DFT results

## monoclinic Ni5CuAg2Ru4 (space group Cm)
PET-OMat-S (machine-learned potential) results
bulk elastic modulus: 176 GPa